Q: What does HSE06-D3(BJ)//r2SCAN+rVV10 give for the etch step (*Ge)2(*GeH)Ge(OCH3) + H2O(g) → (*Ge)2Ge(OCH3)(OH) + *GeH2 (H2O breaking the Ge-Ge dimer bond) on Ge(100)-(2×1), with one H on each dimer atom (1.28 nm² cell) (remark: its k-points omit Γ, so the gap may be too wide)?
A: The calculated electronic band gap of the thin slab prior to the step, with surface states included is 1.74 eV, the E$_{HOMO}$ − E$_{vac}$ of the slab before reaction is -5.20 eV, the position of the slab's lowest empty level prior to reaction, with the vacuum level set to zero is -3.45 eV, the calculated thin-slab energy gap at the reaction saddle point, taking surface states into account is 1.75 eV and the calculated band gap of the thin slab with adsorbed products, including surface states is 1.84 eV.